We ran transition-state theory on optB88-vdW//r2SCAN+rVV10 (no better than guessing on published processes) on the initial uptake of tricarbonyl(cycloheptatriene)molybdenum after the inhibitor aniline (100 Pa; a layer with a one-molecule gap in each cell wherever it stays) on bare W(110) versus amorphous Si3N4 with 4.3 NH2 and 4.3 NH per nm² (precursor at 10 Pa) (remark: r2SCAN+rVV10 missed its lab check on sticking probabilities; first steps on ideal surfaces, not a film's selectivity; one patch of a glass that a learned potential made; the slab has a lower form; this approach missed its lab check on selectivity; uptake on W(110) may be too high) and found that its log10(R_W(110)/R_Si<sub>3</sub>N<sub>4</sub>) for uptake at 150 °C is 12.3, its log10(R_W(110)/R_Si<sub>3</sub>N<sub>4</sub>) for uptake at 250 °C is 11.0 and its log10(R_W(110)/R_Si<sub>3</sub>N<sub>4</sub>) for uptake at 350 °C is 10.1.